| Formula | Symmetry | System | Method | Result |
|---|---|---|---|---|
| Mo2SSe3 | P-3m1 | P-3m1 chemical order, 20% hetero-pairs | PBE+D3(BJ) | density 6.682 g/cm³; mean distance to the nearest neighbour 2.486 Å; lattice constant a 3.244 Å; lattice constant c 25.13 Å |
| NbNH | Pmn21 | - | PBEsol | volume 9 Å³/atom |
| MoCrSi2 | P21 | biaxially strained by +1.6% in the (100) plane | LDA+SOC | density of states within about 0.2 eV of the Fermi level 0.940 states/eV per atom |
| AlBAsSb | R3m | biaxially strained by -0.75% in the (0001) plane | r2SCAN | lattice constant a 3.841 Å; lattice constant c 19.74 Å; density 4.630 g/cm³; mean distance to the nearest neighbour 2.328 Å; shortest distance from B to its first shell of neighbours 2.279 Å; longest distance from B to its first shell of neighbours 2.303 Å |